Simulation summary

Q: What does MACE-MPA-0 (machine-learned potential) give for the Lu-Y-Au-Bi compound LuYAu$_2$Bi$_4$ (P4mm)?
A: The formation energy is -0.49 eV/atom.

Experimentally, Ir (Fm-3m) has a density of 22.5 g/cm³ (cubic) and a = 3.84 Å.
Task: estimate the DFT (PBE) result for fcc Ir (Fm-3m).
Answer: density 22.09 g/cm³, mean distance to the nearest neighbour 2.734 Å, lattice constant a 3.867 Å and mean distance from the Ir site to its 12 nearest neighbours 2.734 Å

Q: What does r2SCAN+rVV10 give for BaZn$_4$Si$_3$ (barium zinc silicide) (P4/mmm)?
A: The density of states within about 0.2 eV of the Fermi level is 0.203 states/eV per atom.

Q: What does DFT (PBE) give for ordered Cd$_{0.5}$Zn$_{0.5}$P$_2$ (F222)?
A: The formation energy is -0.16 eV/atom.